DFT results

| compound | space group | system | method | remark | result | experiment |
|---|---|---|---|---|---|---|
| CaZrCo4Si4 | C2/m | -1.5% uniaxial strain along [010] | PET-OMat-S (machine-learned potential) | - | strain energy E$_{s}$ 1.984 meV atom⁻¹; σ (uniaxial, tension positive) -2.971 GPa | - |
| HfZr$_{3}$O$_{8}$ | C2/m, no. 12 | - | GGA-PBE | - | cell volume per atom 12.9 Å^3/atom | - |
| In2Ga3P5 | C2 | - | GGA-PBE | - | cell volume per atom 22.9 Å^3/atom | - |
| HgZn$_{3}$S$_{2}$Te$_{2}$ | P3m1, no. 156 | - | GGA-PBE | doubtful: the gap is so narrow that the bands may be crossed or inverted | calculated minimum direct band gap 0.054 eV | - |
| IrCoGeSi | P2$_{1}$, no. 4 | +0.75% uniaxial strain parallel to [100] | GGA-PBE | - | longest center-to-vertex distance in the Ge coordination polyhedron 3.010 Å; ⟨ε$_{⊥}$⟩ -0.254 % | - |
| ZrO$_{2}$ | C2/m, no. 12 | lattice fixed to that of TiO$_{2}$ | PBEsol0 | - | calculated band gap 6.20 eV | ZrO2 (phase not stated): band gap 5.8 eV (gate oxide) |
| WMoO6 | P4/mmm | - | GGA-PBEsol | - | cell volume per atom 13.7 Å^3/atom | - |
| KCdSb | P4/nmm, no. 129 | ε$_{biax}$ = -3% in the (001) plane | DFT-LDA | - | strain energy E$_{s}$ 10.61 meV atom⁻¹; half-trace of the in-plane stress tensor (compression negative) -1.952 GPa | - |
| GaAl$_{3}$P$_{4}$ | Cm, no. 8 | - | PBE0 | - | calculated minimum direct band gap 3.343 eV | - |
| YInN2 | P4/nmm | - | GGA-PBE | - | ΔH$_{f}$ -0.69 eV per atom | - |
| Cd$_{4}$HgSe$_{2}$Te$_{3}$ | Imm2, no. 44 | - | Stillinger-Weber (force field) | - | VRH shear modulus G 21.83 GPa; modulus of elasticity (Hill average) 56.61 GPa; Hill-averaged Poisson ratio 0.297; aggregate compressional wave velocity V$_{P}$ 3.458 km s⁻¹; transverse acoustic velocity v$_{T}$ in polycrystalline form 1.859 km s⁻¹; Debye temperature from elastic constants 196.1 K | - |
| LiBiZr$_{2}$S$_{6}$ | Pmm2, no. 25 | - | MACE-MPA-0+D3(BJ) (machine-learned potential) | - | ΔH$_{f}$ -1.13 eV per atom | - |
| PdRu$_{3}$Si$_{4}$ | Amm2, no. 38 | - | GGA-PBEsol | - | ΔH$_{f}$ -0.54 eV per atom | - |
| anatase TiO$_{2}$ | - | under 12 GPa pressure | GW (G0W0@PBE) | - | calculated band gap 3.49 eV | TiO2 (anatase, I41/amd) at ambient pressure: band gap 3.3 eV |
| GeSi$_{3}$ | R3m, no. 160 | - | DFT-LDA | - | calculated minimum direct band gap 1.244 eV | - |
| CrCl$_{3}$ | - | isolated sheet, +3% in-plane biaxial strain | DFT-LDA | - | maximum site-projected spin moment 2.694 Bohr magnetons | - |
| Ti$_{4}$Ru$_{5}$Ni | P4/mmm, no. 123 | - | GGA-PBEsol | - | mass density 9.129 g/cm³; mean nearest-neighbour (NN) spacing 2.594 Å; cell length a 3.053 Å; unit-cell parameter c 14.74 Å; mean bond length between the Ru site and its 14 nearest neighbours 2.788 Å | - |
| Li$_{2}$SrGa$_{2}$ | I4/mmm, no. 139 | +3% equibiaxial strain in (001), other strain components zero | SCAN | - | density of states N(E) averaged over approximately E$_{F}$ ± 0.2 eV 0.302 states/eV per atom; strain energy E$_{s}$ 7.527 meV atom⁻¹; half-trace of the in-plane stress tensor (compression negative) 1.870 GPa | - |
| TlSe | P6$_{3}$/mmc, no. 194 | ε$_{biax}$ = +0.5% in the (0001) plane | GGA-PBE | - | density of states N(E) averaged over approximately E$_{F}$ ± 0.2 eV 0.549 states/eV per atom; average band velocity magnitude at E$_{F}$ 5.359 10⁵ m/s; strain energy E$_{s}$ 0.408 meV atom⁻¹; half-trace of the in-plane stress tensor (compression negative) 0.245 GPa | - |
| EuPt$_{2}$CP | Cmcm, no. 63 | - | PBE+U | - | cell volume per atom 17.0 Å^3/atom | - |
| InGaS$_{2}$ | - | isolated sheet, lattice fixed to that of InGaSe$_{2}$ | PET-OMat-S (machine-learned potential) | without LO-TO splitting | maximum zone-center phonon frequency (no LO-TO splitting) 273 cm^-1 | - |
| Sn$_{2}$ZnO$_{3}$ | P4/nmm, no. 129 | under 0.5 GPa pressure | r2SCAN+D3(BJ) | - | cell volume per atom 16.6 Å^3/atom | - |
| Li6BiAsO8 | P2 | - | HSE06@PBE | - | calculated minimum direct band gap 3.637 eV | - |
| Nb$_{2}$ZrMoO$_{8}$ | Pmm2, no. 25 | - | PET-OMat-S (machine-learned potential) | - | lowest zone-center optical phonon frequency (negative if imaginary) 83.01 cm^-1 | - |